Crystal	Symmetry	Case	Method	Remark	Result
reaction in which OH⁻, accompanied by N(CH₃)₄⁺, splits the Si–N bond of the silicon nitride model fragment Si(NH₂)₃-NH₂ in an aqueous medium	-	extra explicit H2O: 3, etchant: 1 mol/L, preassociated, mechanism: associative	r2SCAN-D4/SMD//B3LYP-D4	this method missed its lab check; the change with temperature is unreliable; ωB97M-V's Si-N barriers are far below those from measured etch rates	log10 of the per-bond transition state theory rate in s⁻¹ at 80 °C with 1 M preformed etchant complex 1.9
formation of [TeO(C₂H₄NO₂)(OH)₄]⁻ and H₂O from [TeO(OH)₅]⁻ and C₂H₅NO₂ in aqueous media	-	ligand, in any protonation state: glycinate	ωB97M-V/SMD//B3LYP-D4 with 12 explicit outer waters	not checked against measurements, and ωB97M-V/SMD's mean absolute error on binding constants is 1.8 log units	logarithmic equilibrium constant log K at 25 °C -5.8; standard molar Gibbs energy of reaction at 25 °C 33.2 kJ mol⁻¹
β-Si3N4(0001) with 6.0 NH2 and 6.0 NH per nm²	-	band of the symmetric Si-H stretch of SiH2 bonded to I and N (one mode per cell) at the reacting site after the step N-H* + SiH2I2 → N-SiH2I* + HI, 1.5 nm² cell	GGA-PBEsol	not checked against measurements; the product may have lower forms; rough, from few k-points	absolute IR intensity A per cell (E ∥ surface, both directions summed) 73 km/mol
gas-phase reaction InHBr2 → InHBr + Br	-	-	a collision-limit estimate on ωB97M-V//PBE0-D3(BJ)	not checked against measurements	upper-limit estimate of log10(k_∞ / s⁻¹) at T = 200 °C -19.3; upper-limit estimate of log10(k_∞ / s⁻¹) at T = 300 °C -13.0; upper-limit estimate of log10(k_∞ / s⁻¹) at T = 400 °C -8.6
gaseous SiHBrI⁻	-	singlet, anion of: bromoiodosilyl radical	ωB97X-D3(BJ)	-	interatomic distance d(Si-H) 1.522 angstrom; interatomic distance d(Si-Br) 2.375 angstrom; interatomic distance d(Si-I) 2.596 angstrom; Br–Si–H angle 93 degrees; Br–Si–I angle 99 degrees; H–Si–I angle 91 degrees
monoclinic HfO2	P21/c	Br on O's site, on the O site with 3 Hf neighbours at a mean 2.08 Å, net spin 0 μB at charge +1 and 1 μB at charge 0	DD-r2SCAN	the host also self-traps holes; such values missed their lab check	photon energy of vertical emission on hole capture at charge 0, if radiative 4.69 eV
clean (001) face of TiSi₂ in the C54 structure	-	Si atom (bonded to 4 F, and to Si of the surface) of intact adsorbed SiF4, adsorbate coverage of 0.64 per nm²	PBEsol ΔSCF on r2SCAN+rVV10 geometries	not checked against measurements; the thin slab distorts; the surface is metastable, as it has a lower form; a bond of the surface opens	XPS chemical shift of Si 2p3/2 vs. Si bonded to 4 F in SiF₄(g) (adsorbate-free surface work function added) -5.10 eV
SiH2Cl adsorbed on Si-terminated hexagonal MoSi2(10-11)	-	-	optB88-vdW//rev-vdW-DF2	the same calculation in rev-vdW-DF2 missed its lab check; a pose with a barely broken bond is lower; some starts fell apart, so it may be short-lived	formation energy referenced to gas-phase SiH₄, HCl and H₂ -1.43 eV
ring-opening reaction of cyclo[C(CH₂CH₃)(O)CHCHCHCH]* to adsorbed CH₃CH₂C(O)CHCHCHCH over Ru(0001)	-	-	harmonic transition-state theory on rev-vdW-DF2	this method missed its lab check on barriers	log10(k_f/s⁻¹) at 200 °C 7.1; log10(k_f/s⁻¹) at 300 °C 8.1; log10(k_f/s⁻¹) at 400 °C 8.9; log10 k_b(300 °C) in s⁻¹, backward reaction 1.7
a-SiO₂ with 4.1 surface OH sites per nm²	-	band of the O-H stretch of hydrogen-bonded OH bonded to Hf and Si (one mode per cell) at the reacting site before the step O-H* + O-HfCl3* → (O)2HfCl2* + HCl (earlier: HfCl4 binds at O-H and loses Cl as HCl), lateral cell size 1.5 nm²	rev-vdW-DF2	such values missed their lab check in r2SCAN+rVV10; one small patch, and a learned potential made the glass	harmonic frequency 3305 cm-1
SiN:H (amorphous, H content 20 at.%, model Si₄₄N₆₂H₂₆)	-	reaction Si-N + NH3 → Si-NH2 + H-N of one molecule with one Si-N bond, one reaction site chosen for its low-lying saddle point, scissile bond 1.78 Å, target Si with a first shell of 1 H and 3 N, leaving N shared by 3 Si at 107° and 120° to the scissile bond	r2SCAN+rVV10	this method missed its lab check on reaction energies; the glass is a bond-switching model	reaction Gibbs energy at 25 °C and 1 bar partial pressure of each gas -0.22 eV; reaction Gibbs energy at 400 °C and 1 bar partial pressure of each gas 0.39 eV; reaction Gibbs energy at 900 °C and 1 bar partial pressure of each gas 1.16 eV
WCl₆ on W(110)	-	-	RPBE//rev-vdW-DF2	the same calculation in rev-vdW-DF2 missed its lab check; some starts fell apart, so it may be short-lived	adsorption energy E_ads (negative = bound) -1.64 eV; formation energy relative to W(s), HCl(g) and H₂(g) -2.39 eV
wz-AlN with a cation-site B concentration of 4.17%	-	(0001) epitaxial film, -1% biaxial strain, alloy modeled by one Al₄₆B₂N₄₈ SQS	LDA	not checked against measurements	a-axis lattice constant 3.036 angstrom; c-axis lattice parameter 4.940 angstrom
single Ru adatom on Cu(111) with 0.25 ML Pt substituted into the top layer	-	-	r2SCAN+rVV10	the added element's arrangement is assumed	nearest Cu neighbor distance at the minimum-energy binding site 2.47 angstrom; z_ad − z_top(clean) at the lowest-energy site 1.94 angstrom; Bader charge q in the most favorable site 0.26 e; Hirshfeld spin moment (absolute value) of the adsorbed atom at its global-minimum adsorption site 2.77 μ_B
InGaZnO₄ in the amorphous phase	-	O atom (bonded to 2 In, 1 Ga and 1 Zn; 3.77 Å from the defect) at an O vacancy (charge +2; the missing O was bonded to 2 In, 1 Ga and 1 Zn; nearest metals In at 2.3 Å, Zn at 2.4 Å, In at 2.5 Å, Ga at 2.8 Å and Zn at 3.3 Å)	HSE06 on r2SCAN geometries	such values missed their lab check; a learned potential made the glass	C_Q (e²qQ/h) of ¹⁷O 1.60 MHz
one Sb atom filling a single Rh vacancy 2.3 Å beneath the Al/Rh-terminated (110) facet of RhAl	-	-	rev-vdW-DF2	this method missed its lab check on pure metals; metastable, as a structure with a displaced host atom lies over 1 eV lower	substitution energy of Sb for Rh (Sb referenced to gas-phase SbH₃ minus 3/2 H₂, Rh to solid Rh) 2.32 eV; E_seg (vs. equivalent site 4.3 Å deep, negative when this site is preferred) -1.22 eV
Si(100)-(2×1) with two H per dimer, one on each dimer atom	-	MoO2Br2 adsorbed, lateral cell area: 1.18 nm²	transition-state theory on optB88-vdW//r2SCAN+rVV10	not checked against measurements	base-10 logarithm of the rate constant for desorption of the intact molecule in s⁻¹ at 150 °C 11.5; base-10 logarithm of the rate constant for desorption of the intact molecule in s⁻¹ at 250 °C 12.6
amorphous Al2SiO5	-	one H2O molecule, at one cell's bottleneck, in a ring of 4 Al, 2 Si and 6 O atoms, centred 1.54 Å from the nearest atom of the undisturbed glass, closest contact H to O 1.48 Å, at the transition state	r2SCAN+rVV10	a learned potential made the glass; bonds of the glass change; for the intact gas, which may also react with the glass; a lower path may be missing	Bader charge q_mol of the molecule -0.06 e; largest bond distance within the molecule 1.004 angstrom; maximum host-atom displacement 0.90 angstrom; distortion energy of the glass matrix 1.73 eV
gas-phase dissociative electron attachment e⁻ + TiCl3(OtBu) → TiCl2(OtBu)⁻ + Cl	-	-	ωB97M-V//ωB97X-D3(BJ)	not checked against measurements	minimum energy thermochemically required for the reaction at 0 K 2.46 eV
hafnium(III) nitride (HfN)	Fm3̄m, No. 225	oxygen atoms randomly occupying nitrogen lattice sites, defect-to-lattice-site ratio 12.0:100, corresponding to 24% of the nitrogen positions	GGA-PBEsol	-	atomic RMSD from ideal lattice sites 0.06 angstrom; largest principal strain against the perfect crystal at equal volume (in any cell, uncertain by up to 2 points) 0.2 %
thermal ALD cycle CoCl₂ / purge / NH₃ / purge for Co on Co(0001)	-	doses: 10 Pa for 2 s then 100 Pa for 10 s, with 5 s purges	a mean-field microkinetic model on optB88-vdW//rev-vdW-DF2 (worse than guessing on published processes)	this model missed its lab check; depends on steps whose barriers are unknown; growth may be false or begin too cold, as the functionals may put it too far downhill; no growth of Co, with solid CoCl2 favoured; that may be false, as this functional puts deposition too far uphill	net Co deposition per ALD cycle at 100 °C 0.00 atoms/nm²; net Co deposition per ALD cycle at 200 °C 0.00 atoms/nm²
elementary step CH₂CCCCH* + * → CHCCCCH* + H* on Mo(110)	-	-	rev-vdW-DF2	not checked against measurements	energy change of the surface reaction, each species adsorbed on its own -0.50 eV
O on N's site in a stack of amorphous Al₂O₃ between TiN(001) electrodes with 5.2 more O per nm²	-	at interface 1, in the electrode monolayer next to the oxide, with 5 Ti–defect bonds, 8.6×10¹³ cm⁻²	GGA-PBEsol	one site in one model	Bader charge of the O atom -1.32 e
an isolated pair of neutral Ar and Os atoms	-	lowest electronic state found, positive if the Os end is positive	scalar-relativistic r2SCAN	-	dipole moment at a separation of 1.3 Å 0.48 D; dipole moment at a separation of 1.4 Å 0.18 D; dipole moment at a separation of 1.5 Å -0.16 D; dipole moment at a separation of 1.6 Å -0.25 D; dipole moment at a separation of 1.8 Å -1.00 D; dipole moment at a separation of 2 Å -3.44 D
amorphous Ga2O3	-	O atom (bonded to 3 Ga; 2.93 Å from the defect) at an O vacancy holding one H (charge +1; as H on metal; the missing O was bonded to 3 Ga; nearest metals Ga at 1.7 Å, Ga at 2.5 Å, Ga at 2.6 Å, Ga at 3.6 Å and Ga at 3.6 Å)	LAK on r2SCAN geometries	such values missed their lab check; a learned potential made the glass; includes a lasting rearrangement of the glass	C_Q (e²qQ/h) of ¹⁷O 3.94 MHz
a-InGaO (In:Ga = 1:5)	-	In atom (neighbours O at 2.06, 2.10, 2.18, 2.20, 2.28 and 2.41 Å; nearest metal Ga at 2.96 Å; 4.02 Å from the defect) at an O vacancy (charge +1; the missing O was bonded to 3 Ga; nearest metals Ga at 1.7 Å, Ga at 1.9 Å, Ga at 2.2 Å, Ga at 3.4 Å and Ga at 3.5 Å)	HSE06 on r2SCAN geometries	a learned potential made the glass; this form is never the stable one in HSE06	s-orbital spin population in the atom's PAW sphere 0.002 electrons; p spin population ρ_p inside the atom's PAW sphere 0.002 electrons; local d spin magnetization in the PAW sphere 0.001 electrons
the gas-phase reaction Ti(NH2)(NMe2)3 → Ti(NMe2)3 + NH2	-	-	a collision-limit estimate on PBE0-D3(BJ)	not checked against measurements	upper-limit estimate of log10(k_∞ / s⁻¹) at T = 200 °C -22.4; upper-limit estimate of log10(k_∞ / s⁻¹) at T = 300 °C -15.5; upper-limit estimate of log10(k_∞ / s⁻¹) at T = 400 °C -10.6
aqueous oxidation of the Si-C bond of Si(OSiH3)3-CH3 (a cluster model of a low-k organosilicate) by peracetic acid	-	microsolvated by 3 additional H2O, c(etchant) = 1 mol/L, oxidation in multiple steps	ωB97M-V/C-PCM//B3LYP-D4	this method missed its lab check; probably too high, as this functional overestimates saddles with a long O-O bond	Gibbs energy of the second transition state relative to the separated reactants (C-O forms, Si-C breaks, O-O breaks and H transfer, 25 °C) 181.0 kJ/mol
gas-phase dissociative ionization e⁻ + IrCp(OH2) → Ir(OH2)⁺ + Cp + 2 e⁻	-	-	r2SCAN-D4//ωB97X-D3(BJ)	not checked against measurements; includes a large, rough spin-orbit shift; a ground state's spin is unsure	minimum energy thermochemically required for the reaction at 0 K 11.03 eV
3R-moly disulfide	-	molybdenum-site cobalt (CoMo)	r2SCAN+rVV10	this charge state isn't settled	net atomic charge of Co from Bader analysis, defect charge state 0 0.74 e; net atomic charge of Co from Bader analysis, defect charge state -1 0.82 e
a free-standing (-111) film of 3 cation layers cut from monoclinic (P21/c) ZrO2	-	in-plane lattice relaxed, with areas as cut, bare	r2SCAN+rVV10	the same calculation in HSE06 missed its lab check; the k-mesh can miss a band edge	bulk-referenced ionization potential (average of the two surfaces) 7.16 eV
polar Pca2₁ orthorhombic Hf₀.₅Zr₀.₅O₂	-	(111) epitaxial film, 0% biaxial strain, alloy modeled by one Hf₁₆Zr₁₆O₆₄ SQS	r2SCAN+rVV10	-	V/N_cation 33.50 Å^3; average polar distortion amplitude per anion, measured from the fluorite positions 0.288 angstrom; σ_∥ (mean in-plane stress, tensile positive) 0.1 GPa